the aqueous cleavage of the Sc-N bond of Sc(OH)F(H2O)-NHSc(OH)2(H2O) (a cluster model of ScN) by water (3 further explicit waters, in pure water, hydrolysis) was studied in ωB97M-V/C-PCM//B3LYP-D4 (remark: this method missed its lab check; the metal has fewer neighbors than in many solids, so may react far more easily than its film; the metal may hold too few waters; ωB97M-V's barriers on metals are below measured ones; forms with a further bridge, which can be much lower, were left out), where its Gibbs free energy of activation ΔG‡ at 25 °C for the greatest climb from the reactants or any previously reached minimum equals 67.6 kJ mol⁻¹ and its log₁₀(k_TST/s⁻¹) per bond (pure H₂O, 25 °C) equals 1.0.
the wet-etch step in which aqueous OH⁻ breaks the Si-N bond of the SiCN cluster model SiF₃-N(CH₃)₂ (3 further explicit waters, etchant at 1 mol/L, associative path) was studied in DLPNO-CCSD(T)/CBS//B3LYP-D4 plus ωB97M-V/SMD solvation (remark: this method missed its lab check; ωB97M-V's Si-N barriers are far below those from measured etch rates), where its Gibbs free energy of activation ΔG‡ at 25 °C for the greatest climb from the reactants or any previously reached minimum equals 49.3 kJ mol⁻¹ and its log10 of the Eyring rate constant per bond (s⁻¹) at 25 °C and 1 M etchant equals 4.2.
the aqueous oxidation of the Si-Si bond of SiH-Si at a corner of a ten-atom cage cut from silicon and capped with H, as on a (111) face (a cluster model of silicon) by H2O2 with F⁻ (3 further explicit waters, etchant at 1 mol/L, its parts already together, multistep oxidation) was studied in ωB97M-V/SMD//B3LYP-D4 (remark: this method missed its lab check), where its Gibbs free energy of activation ΔG‡ at 25 °C for the greatest climb from the reactants or any previously reached minimum equals 103.1 kJ mol⁻¹ and its base-10 logarithm of the per-bond Eyring rate in s⁻¹ at 25 °C and a pre-associated etchant concentration of 1 mol L⁻¹ equals -5.3.
Within ωB97M-V/SMD//B3LYP-D4, aqueous Si-O scission with H₃PO₄ as the etching species (Si(OH)₃-OSiH₃ cluster for SiO₂) (6 further explicit waters, etchant at 1 mol/L, an alternative to the lowest path found, associative path) (remark: this method missed its lab check) is found to have a Gibbs free energy of activation ΔG‡ at 25 °C for the greatest climb from the reactants or any previously reached minimum of 77.6 kJ mol⁻¹.
Within r2SCAN-D4/SMD//B3LYP-D4, Ge–Si bond cleavage in GeH₂(OH)-SiH₃ (a cluster model of SiGe) by aqueous F⁻ in the presence of NH₄⁺ (3 further explicit waters, etchant at 1 mol/L, its parts already together, an alternative to the lowest path found, direct path with no adduct) (remark: this method missed its lab check; rough, as a constrained structure stands in for a saddle; ωB97M-V's barriers for Ge and SiGe are far above those from measured etch rates) is found to have a Gibbs free energy of activation ΔG‡ at 25 °C for the greatest climb from the reactants or any previously reached minimum of 138.0 kJ mol⁻¹.
the aqueous cleavage of the Si-Ge bond of SiH2(GeH3)-GeH3 (a cluster model of SiGe) by HF2⁻ (1 further explicit water, etchant at 1 mol/L, associative path) was studied in r2SCAN-D4/SMD//B3LYP-D4 (remark: this method missed its lab check; a lower path may exist; with so few waters the barrier may be far off; ωB97M-V's barriers for Ge and SiGe are far above those from measured etch rates), where its Gibbs free energy of activation ΔG‡ at 25 °C for the greatest climb from the reactants or any previously reached minimum equals 87.1 kJ mol⁻¹ and its log10 of the Eyring rate constant per bond (s⁻¹) at 25 °C and 1 M etchant equals -2.5.
the acid hydrolysis of the Si–Si bond in the silicon cluster model Si(SiH₃)₂F-SiH₃ by H₃O⁺ in aqueous solution (3 further explicit waters, etchant at 1 mol/L, associative path) was studied in r2SCAN-D4/SMD//B3LYP-D4 (remark: this method missed its lab check; probably too high, as the hydronium must stay beside the bond), where its Gibbs free energy of activation ΔG‡ at 25 °C for the greatest climb from the reactants or any previously reached minimum equals 161.7 kJ mol⁻¹ and its log10 of the Eyring rate constant per bond (s⁻¹) at 25 °C and 1 M etchant equals -15.5.
the wet-etch step in which aqueous OH⁻ breaks the In-As bond of the InAs cluster model In(OH)₂(H₂O)-AsH₂ (4 further explicit waters, etchant at 1 mol/L, hydrolysis) was studied in ωB97M-V/C-PCM//B3LYP-D4 (remark: this method missed its lab check; the metal has fewer neighbors than in many solids, so may react far more easily than its film; the metal may hold too few waters; ωB97M-V's barriers on metals are below measured ones), where its Gibbs free energy of activation ΔG‡ at 25 °C for the greatest climb from the reactants or any previously reached minimum equals 108.6 kJ mol⁻¹ and its log10 of the Eyring rate constant per bond (s⁻¹) at 25 °C and 1 M etchant equals -6.2.
the aqueous-phase scission of the Si-C linkage by F⁻ in the Si(OH)₃-CH₃ cluster representing a low-κ organosilicate dielectric (4 further explicit waters, etchant at 1 mol/L, an alternative to the lowest path found, dissociative path) was studied in DLPNO-CCSD(T)/CBS//B3LYP-D4 plus ωB97M-V/SMD solvation (remark: this method missed its lab check; rough, as a constrained structure stands in for a saddle), where its Gibbs free energy of activation ΔG‡ at 25 °C for the greatest climb from the reactants or any previously reached minimum equals 206.6 kJ mol⁻¹.
the splitting of the SiH-Si bond by OH⁻ at a (111)-type corner atom of a water-solvated ten-atom silicon cage with dangling bonds saturated by hydrogen (3 further explicit waters, etchant at 1 mol/L, associative path) was studied in r2SCAN-D4/SMD//B3LYP-D4 (remark: this method missed its lab check), where its Gibbs free energy of activation ΔG‡ at 25 °C for the greatest climb from the reactants or any previously reached minimum equals 55.9 kJ mol⁻¹ and its log10 of the Eyring rate constant per bond (s⁻¹) at 25 °C and 1 M etchant equals 3.0.
Within ωB97M-V/SMD//B3LYP-D4, the aqueous cleavage of the Si-O bond of SiF3-OSiH3 (a cluster model of SiO2) by OH⁻ (4 further explicit waters, etchant at 1 mol/L, associative path) (remark: this method missed its lab check) is found to have a Gibbs free energy of activation ΔG‡ at 25 °C for the greatest climb from the reactants or any previously reached minimum of 65.8 kJ mol⁻¹ and a log10 of the Eyring rate constant per bond (s⁻¹) at 25 °C and 1 M etchant of 1.3.
H₂O₂/HF oxidation of the Ge-Ge bond in Ge(OH)₃-GeH₃, a cluster model of germanium, in water (3 further explicit waters, etchant at 1 mol/L, its parts already together, multistep oxidation) was studied in r2SCAN-D4/SMD//B3LYP-D4 (remark: this method missed its lab check; B3LYP-D4 and ωB97M-V disagree, so the saddle may be misplaced; ωB97M-V's barriers for Ge and SiGe are far above those from measured etch rates), where its Gibbs free energy of activation ΔG‡ at 25 °C for the greatest climb from the reactants or any previously reached minimum equals 88.0 kJ mol⁻¹ and its base-10 logarithm of the per-bond Eyring rate in s⁻¹ at 25 °C and a pre-associated etchant concentration of 1 mol L⁻¹ equals -2.6.
the acid hydrolysis of the Si–Si bond in the silicon cluster model SiF₃-SiH₃ by H₃O⁺ in aqueous solution (3 further explicit waters, etchant at 1 mol/L, associative path) was studied in PBE0-D3(BJ)/SMD//B3LYP-D4 (remark: this method missed its lab check; probably too high, as the hydronium must stay beside the bond), where its Gibbs free energy of activation ΔG‡ at 25 °C for the greatest climb from the reactants or any previously reached minimum equals 167.7 kJ mol⁻¹ and its log10 of the Eyring rate constant per bond (s⁻¹) at 25 °C and 1 M etchant equals -16.6.
Within r2SCAN-D4/SMD//B3LYP-D4, the aqueous cleavage of the Si-H bond of Si(OH)-H on an edge of a ten-atom cage cut from silicon and capped with H, as on a (100) face (a cluster model of silicon) by acid hydrolysis with H3O⁺ (3 further explicit waters, etchant at 1 mol/L, direct path with no adduct) (remark: this method missed its lab check; probably too high, as the hydronium must stay beside the bond) is found to have a Gibbs free energy of activation ΔG‡ at 25 °C for the greatest climb from the reactants or any previously reached minimum of 106.9 kJ mol⁻¹ and a log10 of the Eyring rate constant per bond (s⁻¹) at 25 °C and 1 M etchant of -5.9.
Within DLPNO-CCSD(T)/CBS//B3LYP-D4 plus ωB97M-V/SMD solvation, the breaking of the silicon–silicon bond in SiH₃-SiH₃ (a molecular model of silicon) by the OH⁻ ion in water (4 further explicit waters, etchant at 1 mol/L, associative path) (remark: this method missed its lab check) is found to have a Gibbs free energy of activation ΔG‡ at 25 °C for the greatest climb from the reactants or any previously reached minimum of 50.7 kJ mol⁻¹ and a log10 of the Eyring rate constant per bond (s⁻¹) at 25 °C and 1 M etchant of 3.9.
the aqueous cleavage of the Si-O bond of Si(OH)2F-OSi(OH)3 (a cluster model of SiO2) by water (helped by HF) (3 further explicit waters, etchant at 1 mol/L, an alternative to the lowest path found, associative path) was studied in LC-ωPBE-D3(BJ)/SMD//B3LYP-D4 (remark: this method missed its lab check), where its Gibbs free energy of activation ΔG‡ at 25 °C for the greatest climb from the reactants or any previously reached minimum equals 67.6 kJ mol⁻¹.
the Sn–O bond-breaking reaction of HF with the Sn(CH₃)(OH)₂-OSn(OH)₂CH₃ cluster (Sn-oxo photoresist model) in water (3 further explicit waters, etchant at 1 mol/L, a path on which the metal first binds the new group) was studied in PBE0-D3(BJ)/SMD//B3LYP-D4 (remark: this method missed its lab check; the metal has fewer neighbors than in many solids, so may react far more easily than its film; the metal may hold too few waters; ωB97M-V's barriers on metals are below measured ones; forms with a further bridge, which can be much lower, were left out), where its Gibbs free energy of activation ΔG‡ at 25 °C for the greatest climb from the reactants or any previously reached minimum equals 22.9 kJ mol⁻¹ and its log10 of the Eyring rate constant per bond (s⁻¹) at 25 °C and 1 M etchant equals 8.8.
the aqueous oxidation of the Si-Si bond of SiF3-SiH3 (a cluster model of silicon) by H2O2 with HF (3 further explicit waters, etchant at 1 mol/L, its parts already together, multistep oxidation) was studied in DLPNO-CCSD(T)/CBS//B3LYP-D4 plus ωB97M-V/SMD solvation (remark: this method missed its lab check), where its Gibbs free energy of activation ΔG‡ at 25 °C for the greatest climb from the reactants or any previously reached minimum equals 65.3 kJ mol⁻¹ and its base-10 logarithm of the per-bond Eyring rate in s⁻¹ at 25 °C and a pre-associated etchant concentration of 1 mol L⁻¹ equals 1.4.
Within PBE0-D3(BJ)/SMD//B3LYP-D4, aqueous scission of the Si-Si bond in SiH₂-Si by HF₂⁻ together with NH₄⁺ on the edge of a 10-atom silicon cage terminated with H, a cluster model of Si (100) (3 further explicit waters, etchant at 1 mol/L, its parts already together, associative path) (remark: this method missed its lab check; rough, as its top isn't a saddle; B3LYP-D4 and ωB97M-V disagree, so the saddle may be misplaced) is found to have a Gibbs free energy of activation ΔG‡ at 25 °C for the greatest climb from the reactants or any previously reached minimum of 113.4 kJ mol⁻¹ and a base-10 logarithm of the per-bond Eyring rate in s⁻¹ at 25 °C and a pre-associated etchant concentration of 1 mol L⁻¹ of -7.1.
Within PBE0-D3(BJ)/SMD//B3LYP-D4, the aqueous reaction Si(NHSiH₃)(NH₂)₂-NH₂ + H₂PO₄⁻ (Si–N scission, SiN_x cluster model) (3 further explicit waters, etchant at 1 mol/L, an alternative to the lowest path found, associative path) (remark: this method missed its lab check; ωB97M-V's Si-N barriers are far below those from measured etch rates) is found to have a Gibbs free energy of activation ΔG‡ at 25 °C for the greatest climb from the reactants or any previously reached minimum of 29.2 kJ mol⁻¹.
the aqueous cleavage of the Si-N bond of Si(SiH3)2(NH2)-NHSiH3 (a cluster model of silicon-rich nitride) by HF with H3O⁺ (3 further explicit waters, etchant at 1 mol/L, its parts already together, associative path) was studied in ωB97M-V/C-PCM//B3LYP-D4 (remark: this method missed its lab check; probably overstates the barrier, as another protonated group would leave first; rough, as its top isn't a saddle; ωB97M-V's Si-N barriers are far below those from measured etch rates), where its Gibbs free energy of activation ΔG‡ at 25 °C for the greatest climb from the reactants or any previously reached minimum equals 19.1 kJ mol⁻¹ and its base-10 logarithm of the per-bond Eyring rate in s⁻¹ at 25 °C and a pre-associated etchant concentration of 1 mol L⁻¹ equals 9.4.
Within ωB97M-V/SMD//B3LYP-D4, the aqueous cleavage of the Si-O bond of Si(OH)2F-OSiH3 (a cluster model of SiO2) by HF2⁻ (4 further explicit waters, etchant at 1 mol/L, an alternative to the lowest path found, associative path) (remark: this method missed its lab check) is found to have a Gibbs free energy of activation ΔG‡ at 25 °C for the greatest climb from the reactants or any previously reached minimum of 37.2 kJ mol⁻¹.
Within ωB97M-V/C-PCM//B3LYP-D4, the reaction of water with Si(SiH₃)₃-F (a cluster model for silicon previously etched with a halogen) that breaks the Si-F bond in aqueous solution (6 further explicit waters, in pure water, associative path) (remark: this method missed its lab check; rough, as its top isn't a saddle) is found to have a Gibbs free energy of activation ΔG‡ at 25 °C for the greatest climb from the reactants or any previously reached minimum of 80.3 kJ mol⁻¹ and a log₁₀(k_TST/s⁻¹) per bond (pure H₂O, 25 °C) of -1.3.
Within PBE0-D3(BJ)/SMD//B3LYP-D4, the aqueous reaction of the HF₂⁻ ion with ZrF₃–OSi(OH)₃ (a molecular model of zirconium silicate) to cleave the Zr–O linkage (3 further explicit waters, etchant at 1 mol/L, an alternative to the lowest path found, a path on which the metal first binds the new group) (remark: this method missed its lab check; the metal has fewer neighbors than in many solids, so may react far more easily than its film; the metal may hold too few waters; ωB97M-V's barriers on metals are below measured ones; forms with a further bridge, which can be much lower, were left out) is found to have a Gibbs free energy of activation ΔG‡ at 25 °C for the greatest climb from the reactants or any previously reached minimum of 42.8 kJ mol⁻¹.